Calculated properties

At the PBEsol level, ErPtSb(110) surface (F4̄3m, cubic) (film 4.6 angstroms in thickness) shows an average nearest-neighbour interatomic distance of 2.671 Å, a vertical distance between the film's topmost and bottommost nuclei of 2.526 Å and a shortest interatomic distance of 2.661 Å. According to r²SCAN, ordered NbW₀.₅Mo₀.₅C₂(112̄0) surface (P3m1, trigonal) (film 7.4 angstroms in thickness) has an average nearest-neighbour interatomic distance of 2.116 Å, a vertical distance between the film's topmost and bottommost nuclei of 5.960 Å and a shortest interatomic distance of 2.005 Å. According to rev-vdW-DF2, a 2D sheet of tolbachite (CuCl₂) (C2/m, monoclinic) (3-layer) has an average nearest-neighbour interatomic distance of 2.286 Å, a geometric thickness (center to center of the outermost atoms) of 14.17 Å and an average interlayer spacing of 5.711 Å. According to r²SCAN, Co₂PdSi₂(100) surface (P4/mbm, tetragonal) (film 9.9 angstroms in thickness) has an average nearest-neighbour interatomic distance of 2.333 Å, a vertical distance between the film's topmost and bottommost nuclei of 8.500 Å and a shortest interatomic distance of 2.270 Å. According to r2SCAN+D3(BJ), a sheet of Ga2SeS (P2/m) (2 layers) has an average nearest-neighbour interatomic distance of 2.364 Å, a geometric thickness (center to center of the outermost atoms) of 12.74 Å and an average interlayer spacing of 7.912 Å. According to r2SCAN+D3(BJ), a 2D sheet of ordered PtS₀.₇₅Se₀.₇₅Te₀.₅ (Cm, monoclinic) (1-layer slab) has an average nearest-neighbour interatomic distance of 2.486 Å, a geometric thickness (center to center of the outermost atoms) of 8.319 Å, an a-axis lattice constant of 3.705 Å and a cell parameter along the b axis of 6.405 Å. At the r2SCAN+D3(BJ) level, a 2D sheet of TaV₃Te₈ (R3̄m, rhombohedral) (1-layer slab) shows an average nearest-neighbour interatomic distance of 2.734 Å, a geometric thickness (center to center of the outermost atoms) of 3.465 Å and an a-axis lattice constant of 7.394 Å. At the r²SCAN level, the (110) surface of CrPd4 (I4/m) (8.6 Å film) (remark: not the ground state) shows an average nearest-neighbour interatomic distance of 2.670 Å, a vertical distance between the film's topmost and bottommost nuclei of 7.546 Å and a shortest interatomic distance of 2.646 Å. At the r²SCAN level, Y₆Rh₅Cu(010) surface (Cmmm, orthorhombic) (film 7.2 angstroms in thickness) shows an average nearest-neighbour interatomic distance of 2.881 Å, a vertical distance between the film's topmost and bottommost nuclei of 4.994 Å and a shortest interatomic distance of 2.803 Å. At the HSE06 level, KGeTe₃(001) surface (P1̄, triclinic) (film 6.5 angstroms in thickness) shows an average nearest-neighbour interatomic distance of 2.846 Å, a vertical distance between the film's topmost and bottommost nuclei of 4.044 Å and a shortest interatomic distance of 2.664 Å. According to PBEsol, a (001) slab of Au₂Cu₃Al₂ (around 13 Å in thickness, indices relative to the ordered structure's axes, outermost Al exchanged for Ga) has an average nearest-neighbour interatomic distance of 2.557 Å, a geometric thickness (center to center of the outermost atoms) of 11.13 Å and a first-neighbor distance from a substitutional site to the film's host atoms of 2.508 Å. According to PBEsol, CoAuSn₆(112̄0) surface (R3̄, rhombohedral) (film 12.6 angstroms in thickness) has an average nearest-neighbour interatomic distance of 2.521 Å, a vertical distance between the film's topmost and bottommost nuclei of 11.24 Å and a shortest interatomic distance of 2.367 Å. According to r²SCAN, BaSrMgIn(110) surface (F4̄3m, cubic) (film 8.8 angstroms in thickness) has an average nearest-neighbour interatomic distance of 3.544 Å, a vertical distance between the film's topmost and bottommost nuclei of 6.250 Å and a shortest interatomic distance of 3.454 Å. At the PBEsol level, TiCo₂Sn(110) surface (P4/mmm, tetragonal) (film 8.7 angstroms in thickness) shows an average nearest-neighbour interatomic distance of 2.450 Å, a vertical distance between the film's topmost and bottommost nuclei of 7.160 Å and a shortest interatomic distance of 2.374 Å. At the r2SCAN+rVV10 level, a sheet of SnGe2Te3 (P3m1) (1 layer) shows an average nearest-neighbour interatomic distance of 2.825 Å, a geometric thickness (center to center of the outermost atoms) of 9.482 Å and an a-axis lattice constant of 4.125 Å. According to r2SCAN+D3(BJ), a sheet of ZrBrCl (R3m) (4 layers) has an average nearest-neighbour interatomic distance of 2.652 Å, a geometric thickness (center to center of the outermost atoms) of 23.55 Å and an average interlayer spacing of 6.669 Å. At the PBEsol level, FeAuSb₄(010) surface (P2₁/c, monoclinic) (film 12.8 angstroms in thickness) shows an average nearest-neighbour interatomic distance of 2.531 Å, a vertical distance between the film's topmost and bottommost nuclei of 10.60 Å and a shortest interatomic distance of 2.416 Å. According to r²SCAN, HfNi₆Si₆(101̄1) surface (P6/mmm, hexagonal) (film 3.7 angstroms in thickness) has an average nearest-neighbour interatomic distance of 2.332 Å, a vertical distance between the film's topmost and bottommost nuclei of 2.432 Å and a shortest interatomic distance of 2.297 Å. According to PBEsol, the (111) surface of RhNi3 (Pm-3m) (6.2 Å film) has an average nearest-neighbour interatomic distance of 2.483 Å, a vertical distance between the film's topmost and bottommost nuclei of 4.127 Å and a shortest interatomic distance of 2.474 Å. According to r²SCAN, the (11-20) surface of ScS (P63/mmc) (9.0 Å film) has an average nearest-neighbour interatomic distance of 2.494 Å, a vertical distance between the film's topmost and bottommost nuclei of 7.533 Å and a shortest interatomic distance of 2.427 Å. According to PBEsol, Ta₂VFe(110) surface (P4/mmm, tetragonal) (film 6.5 angstroms in thickness) has an average nearest-neighbour interatomic distance of 2.582 Å, a vertical distance between the film's topmost and bottommost nuclei of 4.304 Å and a shortest interatomic distance of 2.468 Å. According to PBEsol, a (100) film of RhPt2Zn (about 8 Å thick ({110} on the underlying tetragonal axes), with Pd for the outermost Pt) has an average nearest-neighbour interatomic distance of 2.638 Å, a geometric thickness (center to center of the outermost atoms) of 5.684 Å and a first-neighbor distance from a substitutional site to the film's host atoms of 2.662 Å. At the r²SCAN level, the (001) surface of V2Rh3 (Immm) (20.6 Å film) shows an average nearest-neighbour interatomic distance of 2.568 Å, a vertical distance between the film's topmost and bottommost nuclei of 19.21 Å and a shortest interatomic distance of 2.542 Å. According to r²SCAN, SrAuZn₃(100) surface (I4mm, tetragonal) (film 8.5 angstroms in thickness) has an average nearest-neighbour interatomic distance of 2.690 Å, a vertical distance between the film's topmost and bottommost nuclei of 6.506 Å and a shortest interatomic distance of 2.542 Å.